Simulation summary

At the rev-vdW-DF2 level, H atom transfer from adsorbed CH<sub>2</sub>OH to the Si-terminated (112) surface of tetragonal MoSi<sub>2</sub>, leaving CHOH* (remark: not checked against measurements; the surface itself rearranges) shows a reaction energy with each species adsorbed separately of 0.19 eV.
According to r2SCAN+rVV10, disilazane adsorbed on bare Cu(111) (1.14 intact molecules per nm²) has a d<sub>min</sub>(Si_ads-Cu_surf) of 2.36 Å, a d<sub>min</sub>(N_ads-Cu_surf) of 2.27 Å, a d<sub>min</sub>(H_ads-Cu_surf) of 1.63 Å, a maximum change in Si–H bond length upon adsorption of 0.172 Å and a maximum change in Si–N bond length upon adsorption of 0.042 Å.
At the r2SCAN+rVV10 level, Pca2₁ ZrO<sub>2</sub> with 9.38% Cd on cation sites, compensated by vacancies on 4.69% of O sites (at zero stress, single quasirandom Zr<sub>29</sub>Cd<sub>3</sub>O<sub>61</sub> supercell without domain walls, tensor axes: 1 long axis, 3 along P (P = 0 in fluorite)) (remark: not checked against measurements; the polar phase is strongly distorted) shows a piezoelectric charge constant d33 of 2.2 pm/V, a piezoelectric charge constant d31 of 8.1 pm/V, a piezoelectric charge constant d32 of -6.1 pm/V, a piezoelectric charge constant d15 of 9.8 pm/V, a piezoelectric charge constant d24 of 13.5 pm/V and a film piezoelectric modulus d33,f under substrate clamping, along c of 2.19 pm/V.
According to HSE06 on r2SCAN geometries, an In atom (bonded to 6 O; 3.86 Å from the defect) at an O vacancy (charge +2; the missing O was bonded to 3 In; nearest metals In at 2.1 Å, In at 2.5 Å, In at 3.3 Å, In at 3.4 Å and In at 3.5 Å) in In<sub>2</sub>O<sub>3</sub> (amorphous) (remark: such values missed their lab check, which had only other elements; a learned potential made the glass; includes a lasting rearrangement of the glass) has a quadrupole coupling constant C_Q of ¹¹⁵In of 173 MHz.
At the optB86b-vdW on r2SCAN geometries level, a substitutional Au impurity at the Sc site (Au<sub>Sc</sub>) in cubic scandium trialuminide (space group Pm-3m, No. 221) (remark: not checked against measurements) shows a solution energy of Au relative to bulk Au and bulk Sc of 2.41 eV.
At the rev-vdW-DF2 level, Mo_i (within the layer) in free-standing monolayer MoSSe (Janus 2H) (remark: the same atoms are lower as another defect; such values missed their lab check) shows a double donor level (+2/+1) above E<sub>v</sub> of -0.74 eV, a double donor level (+2/+1) below E<sub>c</sub> of 2.35 eV, a vacuum-referenced (+2/+1) charge transition level of -6.60 eV, a donor level (+1/0) above E<sub>v</sub> of 0.10 eV, a donor ionization energy (+1/0) of 1.51 eV and a vacuum-referenced (+1/0) charge transition level of -5.76 eV.
At the PBE0-D3(BJ) level, gaseous BiCl2(OMe) shows a dipole moment of 2.70 D, a HOMO level of -8.29 eV, a computed ΔE<sub>HOMO</sub>-LUMO of 6.40 eV, a zero-point vibrational energy (ZPVE) of 114.4 kJ/mol, a S°_298 of 387 J/(mol K) and a harmonic ν̃ of the most intense IR band of 1085 cm^-1.
According to transition-state theory on ωB97M-V//r2SCAN+rVV10, 3-hexyne adsorbed on Si(100)-(2×1), with one H on each dimer atom (1.18 nm² cell) (remark: not checked against measurements) has a log10 of the molecular desorption rate constant in s⁻¹ at 150 °C of 12.2 and a log10 of the molecular desorption rate constant in s⁻¹ at 250 °C of 13.0.
According to r2SCAN on HSE06 geometries, a vacant Al site (Vac<sub>Al</sub>) in θ-aluminium oxide (charge +2, spin 3/2, on the Al site with 4 O at a mean 1.77 Å, about C1 symmetry, nucleus: O with 3 Al at 1.79 to 1.93 Å, 4.73 Å from the atom with the most spin) (remark: a lower, rearranged state exists; the state is in doubt; the ground state is unsure; in a test radical the isotropic part was over 25% off the all-electron value) has an isotropic ¹⁷O hyperfine constant A<sub>iso</sub> of -20.8 MHz and a ¹⁷O dipolar hyperfine coupling T (A∥ = a<sub>iso</sub> + 2T) of -23.2 MHz.
According to r2SCAN-D4//ωB97X-D3(BJ), dissociative electron attachment to gas-phase HfCl(NH<sub>2</sub>) producing HfCl⁻ and NH<sub>2</sub> (remark: not checked against measurements; the spin-orbit correction may lower a closed shell slightly too much) has a thermochemical threshold E<sub>th</sub>(0 K) of 3.95 eV.
At the transition-state theory on r2SCAN+rVV10 level, the reaction Si-N + NH3 → Si-NH2 + H-N of one molecule with one Si-N bond in amorphous SiOCN with 11 at.% H (Si<sub>40</sub>O<sub>40</sub>N<sub>18</sub>C<sub>10</sub>H<sub>14</sub> model) (at one 1.75 Å bond picked for a low transition state and for a low product, with the attacked Si bonded to 2 O and 2 N, and the leaving N to 3 Si at angles of 125° and 126° to the bond) (remark: not checked against measurements; the glass is a bond-switching model; no tunnelling or back reaction) shows a log10(A/s⁻¹) at 25 °C (ZPE term included in A) of 11.6, a log₁₀ k (k in s⁻¹, from the reactant complex, 400 °C) of 2.6, a log₁₀ of the pseudo-first-order rate constant per bond in s⁻¹, in equilibrium with gas at 1 bar and 400 °C of 1.2, a log10(A/s⁻¹) at 400 °C (ZPE term included in A) of 10.8, a log₁₀ k (k in s⁻¹, from the reactant complex, 900 °C) of 5.8 and a log₁₀ of the pseudo-first-order rate constant per bond in s⁻¹, in equilibrium with gas at 1 bar and 900 °C of 2.8.
At the ωB97M-V//ωB97X-D3(BJ) level, the gas-phase ion-pair formation e⁻ + GeCl3(OH) → GeCl2(OH)⁺ + Cl⁻ + e⁻ (remark: not checked against measurements) shows a thermochemical threshold E<sub>th</sub>(0 K) of 8.52 eV.
According to GGA-PBEsol, antipolar Pbca-ZrO<sub>2</sub> with 9.38% of the host cations replaced by cobalt and 4.69% of the oxygen sites left vacant to compensate (fully relaxed, single Zr<sub>29</sub>Co<sub>3</sub>O<sub>61</sub> SQS) (remark: not checked against measurements; a structure wasn't relaxed in its final electronic state) has a ΔE vs. Pca2_1 of -17.5 meV per formula unit.
At the HSE06 ΔSCF level, an O atom (bonded to 3 Si at 1.77 to 1.80 Å; 0.2 Å from the defect's centre; 3.6 Å into the amorphous Si4O5N2 from the interface) at an N vacancy (charge +1; 3.7 Å into the amorphous Si4O5N2 from the interface) in a stack of Si<sub>4</sub>O<sub>5</sub>N<sub>2</sub>/Si(001) interface (remark: atoms' shifts narrowly missed their lab check; one small model of the interface; atoms move off their sites) shows an O 1s CLS vs. mean BE inside defect-free a-Si<sub>4</sub>O<sub>5</sub>N<sub>2</sub> of 2.82 eV.
According to rev-vdW-DF2//r2SCAN+rVV10, the reaction ZnCl2(PMe3)2* + 2 H* (on O) → Zn vacancy holding 2 H + ZnCl2(PMe3)2(g) at a top Zn atom (originally bonded to 3 O) on unmodified (10-10) surface of B4-type (wurtzite) ZnO (1.34 nm² surface cell) (remark: not checked against measurements; a state may be metastable) has a desorption energy (E<sub>des</sub>) of the etch product of 3.09 eV.
At the r2SCAN-D4//ωB97X-D3(BJ) level, the gas-phase oxidative addition Co(CO)3 + N2H4 → Co(NH2)2(CO)3 (remark: the same calculation in ωB97M-V missed its lab check on transition metals' reaction enthalpies) shows a ΔH of reaction at 298 K of -91.6 kJ/mol.
At the ωB97M-V//ωB97X-D3(BJ) level, TaCl<sub>2</sub>Br<sub>3</sub>⁻(g) → TaCl<sub>2</sub>Br<sub>2</sub>(g) + Br⁻(g) (remark: not checked against measurements) shows an energy of dissociation at 0 K of 2.34 eV.
According to r2SCAN+rVV10, the reaction Zr(NMe2)2* + 2 F* → Zr vacancy + ZrF2(NMe2)2(g) at a top Zr atom (originally bonded to 6 F) on ZrF<sub>4</sub> (β polymorph), (100) surface (1.54 nm² surface cell) (remark: not checked against measurements; a state may be metastable) has a desorption energy (E<sub>des</sub>) of the etch product of 4.05 eV.
At the r²SCAN level, Pca2₁ HfO<sub>2</sub> with 3.12% Mg on cation sites, compensated by vacancies on 1.56% of O sites ((111) film, 0% biaxial strain, Hf<sub>31</sub>MgO<sub>63</sub> SQS cell, single domain, axis 1 = long axis, axis 3 ∥ P (fluorite reference)) (remark: not checked against measurements) shows an elastic modulus C11 of 365 GPa, an elastic modulus C22 of 401 GPa, an elastic modulus C33 of 403 GPa, an elastic modulus C23 of 129 GPa, an elastic modulus C13 of 106 GPa and an elastic modulus C12 of 137 GPa.
At the r2SCAN+rVV10 level, EtSH adsorbed on Co(0001), with a full layer of H in fcc hollows (1.19 intact molecules per nm²) shows a deformation energy of the substrate of 0.00 eV, an adsorbate deformation energy of 0.00 eV, an interaction energy of the deformed adsorbate and surface of -0.37 eV and an adsorption energy contribution from nonlocal vdW correlation of -0.27 eV.
According to HSE, orthorhombic YIrSi (space group Pnma, No. 62) (r2SCAN cell and atomic positions, with c > a > b) has a resistivity–mean free path product for transport along a, constant-λ approximation of 61.1 ×10⁻¹⁶ Ω m², a ρ₀λ product along b (constant mean free path approximation) of 26.9 ×10⁻¹⁶ Ω m², a ρ₀λ product along c (constant mean free path approximation) of 39.2 ×10⁻¹⁶ Ω m² and a ρλ (constant λ, from direction-averaged σ) of 37.9 ×10⁻¹⁶ Ω m².
At the r²SCAN level, an In atom (bonded to 4 O and 1 H; to 5 O without the defect; 1.83 Å from the defect) at an O vacancy holding one H (charge +1; as H on metal; the missing O was bonded to 3 In and 1 Zn; nearest metals Zn at 1.9 Å, In at 2.0 Å, In at 2.4 Å, In at 2.4 Å and Ga at 3.5 Å) in InGaZnO<sub>4</sub> (amorphous) (remark: such values missed their lab check, which had only other elements; a learned potential made the glass) shows a quadrupole coupling constant C_Q of ¹¹⁵In of 88 MHz and an asymmetry parameter η of the electric field gradient tensor of 0.68.
According to GGA-PBEsol, ZB Al<sub>0.67</sub>Sc<sub>0.33</sub>N containing titanium dopants on 6.25% of cation sites and compensating cation vacancies at a site fraction of 2.08% (fully relaxed, single Al<sub>28</sub>Sc<sub>16</sub>Ti<sub>3</sub>N<sub>48</sub> SQS) (remark: not checked against measurements) has an a lattice parameter of 4.553 Å.
According to r2SCAN+rVV10, H2S adsorbed on fluorinated bixbyite Y2O3(111), with 3.1 bridging F per nm² (coverage 0.52 per nm², intact) (remark: at best metastable, as a reacted form is lower in r2SCAN+rVV10) has a d<sub>min</sub>(S_ads-Y_surf) of 3.02 Å, a shortest donor-H-to-acceptor distance in S-H···F hydrogen bonds from the adsorbate of 1.97 Å and a maximum change in S–H bond length upon adsorption of 0.021 Å.